DFT results

* monoclinic Au6Pd2Mn3 (C2/m): DFT (r2SCAN) Mn–Au nearest-neighbor distance 2.65 angstrom, Mn–Pd nearest-neighbor distance 2.73 angstrom, distance between nearest gold atoms 2.75 angstrom
* Ca2Fe2Si2N (C2/m): DFT (r2SCAN) enthalpy of formation -0.58 eV/atom
* monoclinic Am2SrBaO6 (P2_1/m): r2SCAN shifted to the HSE06 gap RI at 589 nm (along b) 2.12, refractive index n for 589 nm light polarised at 11° to the c axis 2.66, index of refraction at 11° to the a-axis for a wavelength of 589 nm 2.80
* orthorhombic Lu2CaS4 (Pnma): DFT (r2SCAN) shear modulus G 38.7 GPa, Young modulus 98.2 GPa, transverse contraction ratio 0.27, volumetric mass density 5.45 g/cc, K 70.7 GPa, A^U 0.37; vs experimental value: density 5.41 g/cm³ (orthorhombic)
* tetragonal PdRh2Nb (P4/mmm): DFT (r2SCAN) Vzz at the Pd nucleus -3.84 ×10²¹ V/m², η of the EFG at Pd 0.00, Pd quadrupolar coupling constant CQ (absolute value) 61.3 MHz, max. NQR freq. (Pd) 18.4 MHz
* orthorhombic Ti3CTe (Cmcm): DFT (r2SCAN) avg. Bader charge (Ti) 1.24 e, avg. Bader charge (C) -2.20 e, avg. Bader charge (Te) -1.52 e
* YRhSn (P-62m): DFT (r2SCAN) volume per atom 20.9 Å³/atom
* Mg2AgGa5 (I4/mmm): DFT (r2SCAN) volume per atom 18.4 Å³/atom